DFT results

1. rhombohedral Bi12O17(CO3) (space group R3, #146): HSE06 calculated Eg 3.59 eV